According to r²SCAN, C5 Hf8 [R-3m, no. 166] has a density of states within about 0.4 eV of the Fermi energy of 0.378 states/eV per atom.
At the LAK level, ThCr2Si2-type BaCo2As2 (antiferromagnetic order between adjacent (001) planes) shows a density of states within about 0.4 eV of the Fermi energy of 0.686 states/eV per atom and a largest on-site spin moment of 0.740 μ_B.
At the PBE+D3(BJ) level, Re2S3Te [Imm2] shows a density of states within about 0.4 eV of the Fermi energy of 0.449 states/eV per atom.
At the r²SCAN level, tungsten(IV) telluride [Pa-3, no. 205] shows a density of states within about 0.4 eV of the Fermi energy of 1.306 states/eV per atom.
According to PBE, Co1 Ni4 Si10 [C2/m, no. 12] has a density of states within about 0.4 eV of the Fermi energy of 0.238 states/eV per atom.
At the rev-vdW-DF2 level, Mo1 Re1 S3 Se1 [Pmm2, no. 25] ([010] axis strained uniaxially by -0.8%) shows a density of states within about 0.4 eV of the Fermi energy of 0.442 states/eV per atom, an elastic strain energy of 0.278 meV/atom and a stress along the uniaxial loading direction (positive for tension) of -0.446 GPa.
According to PBE, Co4 F3 Li3 O4 [I4/mmm, no. 139] ((001)-plane biaxial strain: -1%) has a density of states within about 0.4 eV of the Fermi energy of 0.712 states/eV per atom, a spin polarization near EF of -76.45 %, a largest on-site spin moment of 2.530 μ_B, an elastic strain energy of 1.398 meV/atom and a half-trace of the in-plane stress tensor (compression negative) of -1.980 GPa.
According to PBEsol, Co1 Mn1 P1 [Pnma, no. 62] has a density of states within about 0.4 eV of the Fermi energy of 0.541 states/eV per atom, a largest on-site spin moment of 2.578 μ_B and an energy per atom referenced to the P-62m structure of -34.54 meV/atom.
At the r²SCAN level, Ti2Ni2Cu2Al9 [P3m1] (+1.12% shear strain between [0001] and [11-20]) shows a density of states within about 0.4 eV of the Fermi energy of 0.446 states/eV per atom, an elastic strain energy of 0.412 meV/atom and a τ_shear of 0.762 GPa.
According to PBE, Ni5Te8 [P-3m1] (on the lattice of Cr5Te8) has a density of states within about 0.4 eV of the Fermi energy of 0.651 states/eV per atom.
At the r²SCAN level, Hf1 Si4 Ti3 [Pm, no. 6] (Pm atomic arrangement with 30% mixed pairs) shows a density of states within about 0.4 eV of the Fermi energy of 0.352 states/eV per atom and an energy relative to the ordered P21/m structure of -3.713 meV/atom.
According to PBEsol, ZrCo6Ge6 [P6/mmm] (+1% biaxial strain in the (0001) plane) has a density of states within about 0.4 eV of the Fermi energy of 0.794 states/eV per atom.
According to LAK, rock-salt copper monoxide has a density of states within about 0.4 eV of the Fermi energy of 0.763 states/eV per atom.
According to WC, SbB2N3 [P3m1] has a density of states within about 0.4 eV of the Fermi energy of 0.102 states/eV per atom.
According to PBE, Mo7 N8 W1 [P2/m, no. 10] ([100] axis strained uniaxially by +3%) has a density of states within about 0.4 eV of the Fermi energy of 0.424 states/eV per atom, an elastic strain energy of 13.80 meV/atom and a stress along the uniaxial loading direction (positive for tension) of 14.08 GPa.
At the LDA level, Ag2Li4BiSb [P4/nmm] (+1% uniaxial strain along [100], other dimensions held) shows a density of states within about 0.4 eV of the Fermi energy of 0.173 states/eV per atom, an elastic strain energy of 0.540 meV/atom and a stress along the uniaxial loading direction (positive for tension) of 1.097 GPa.